[DFT (PBEsol)] diffusion of the pair of substitutional Cl and a vacancy on Ni sites along the Σ5 (310)[001] symmetric tilt grain boundary in CsCl-type NiAl (remark: not checked against measurements): segregation energy from the same defect in bulk NiAl (negative if bound) = -2.13 eV